{"compound": "Cs₂Pb₂Cl₃Br₃", "space_group": "Pmmm", "method": "PBE", "directionally averaged hole effective mass (harmonic mean) [m_0]": 0.165}
{"compound": "α-TiNBr", "system": "(001) in-plane biaxial strain of -0.75%", "method": "LDA", "remark": "doubtful", "directionally averaged hole effective mass (harmonic mean) [m_0]": 0.260}